DFT results

Ca2Cu3O4Cl2 (space group I4/mmm) by DFT-r2SCAN → max. AM spin splitting 0.10 eV, average altermagnetic spin splitting 0.017 eV, energy by which the lowest altermagnetic ordering is favored over its best non-AM competitor 0.5 meV per magnetic atom